{"compound": "Be3Al2C3", "space_group": "R-3m, No. 166", "method": "hybrid DFT (HSE06)", "calculated least direct gap [eV]": 2.77}
{"compound": "ScGaAl2O6", "space_group": "Pna2_1, No. 33", "method": "G₀W₀@r2SCAN", "calculated excess of the least direct gap over the band gap by G0W0, before the exciton [eV]": 0.00}
{"compound": "CaCr3O4", "space_group": "Pm-3n, No. 223", "method": "derived from the RPA on the spins' coupling (on r2SCAN+U's orbitals)", "lead of the best antiparallel order over parallel spins by the RPA [meV per magnetic atom]": 354}
{"compound": "FeRhO2(SO4)", "space_group": "C222, No. 21", "method": "r2SCAN+U+rVV10", "formation energy [eV per atom]": -1.3}